DFT results

Q: What does DFT (PBEsol) give for silicon-doped HfO2, orthorhombic, space group Pbcn (No. 60), 6.25% cation-site doping (epitaxially strained to the (111) plane of the polar phase at +3% biaxial strain, in its own lowest-energy orientation, single Hf30Si2O64 SQS) (remark: not checked against measurements)?
A: The energy relative to the monoclinic film is 36.3 meV per formula unit.